[PBEsol] CaGa4La in F-43m, cubic (remark: without LO-TO splitting): ω_max(Γ) = 217 cm-1
[PBEsol] Au3Cu4In2 in C2/m, monoclinic (remark: without LO-TO splitting): ω_max(Γ) = 184 cm-1
[MACE-MPA-0 (machine-learned potential)] InMn2Pt in F-43m, cubic (remark: without LO-TO splitting): ω_max(Γ) = 173 cm-1
[PBEsol] rock-salt SeY in Fm-3m, cubic, under 3 GPa (remark: without LO-TO splitting): ω_max(Γ) = 226 cm-1
[r²SCAN] Ni2Sc in Fd-3m, cubic, under 5 GPa (remark: without LO-TO splitting): ω_max(Γ) = 351 cm-1
[MACE-MPA-0 (machine-learned potential)] CHf4NSi2 in P-3m1, trigonal (remark: without LO-TO splitting): ω_max(Γ) = 451 cm-1
[r²SCAN] BrCsO3U in P21/m, monoclinic (remark: without LO-TO splitting): ω_max(Γ) = 840 cm-1
[LDA] HfZr in P-6m2, +3% biaxial strain in the (0001) plane, other dimensions held (remark: without LO-TO splitting): ω_max(Γ) = 128 cm-1
[PET-OMat-S (machine-learned potential)] Sc4AgZn2In in R-3m (remark: without LO-TO splitting): ω_max(Γ) = 203 cm-1
[PET-OMat-S (machine-learned potential)] Ru2CoAl2 in I4/mmm (remark: without LO-TO splitting): ω_max(Γ) = 377 cm-1
[r²SCAN+D3(BJ)] C10H24Cu2N4O8 in P-1, triclinic (remark: not the ground state; without LO-TO splitting): ω_max(Γ) = 3177 cm-1
[MACE-MPA-0 (machine-learned potential)] MgRh2Sn2Y in P-3m1, trigonal (remark: without LO-TO splitting): ω_max(Γ) = 241 cm-1
[EAM (force field)] Ni2Pt7 in Fmmm, orthorhombic (remark: without LO-TO splitting): ω_max(Γ) = 209 cm-1
[MACE-MPA-0 (machine-learned potential)] CdLi2S2Se2Si in Fmm2, orthorhombic (remark: without LO-TO splitting): ω_max(Γ) = 456 cm-1
[MACE-MPA-0 (machine-learned potential)] Ni3Rh5 in Cmmm, orthorhombic (remark: without LO-TO splitting): ω_max(Γ) = 215 cm-1
[PET-MAD-S 1.6 (machine-learned potential)] SrHg2P2 in P-3m1 (remark: without LO-TO splitting): ω_max(Γ) = 224 cm-1
[SevenNet-l3i5 (machine-learned potential)] Ca2Cu3Ga in R-3m, rhombohedral (remark: without LO-TO splitting): ω_max(Γ) = 192 cm-1
[PBEsol] Sc3Tl in Pm-3m, cubic (remark: without LO-TO splitting): ω_max(Γ) = 229 cm-1
[MACE-MPA-0 (machine-learned potential)] C3Si2Sn3 in Fmm2, orthorhombic (remark: without LO-TO splitting): ω_max(Γ) = 717 cm-1
[SevenNet-l3i5 (machine-learned potential)] Cr5Ge in Cmmm, orthorhombic (remark: without LO-TO splitting): ω_max(Γ) = 286 cm-1
[GAM] AgAl2Ni in Fm-3m, cubic (remark: without LO-TO splitting): ω_max(Γ) = 285 cm-1
[PET-MAD-S 1.6 (machine-learned potential)] Al2LaLiPt2 in P-3m1, trigonal (remark: without LO-TO splitting): ω_max(Γ) = 405 cm-1
[vdW-DF2] ordered Hg0.75Zn0.25S0.25Te0.25Se0.5 in Amm2, orthorhombic (remark: without LO-TO splitting): ω_max(Γ) = 188 cm-1
[PBEsol] Al3Co2W in P4/mmm, tetragonal (remark: without LO-TO splitting): ω_max(Γ) = 390 cm-1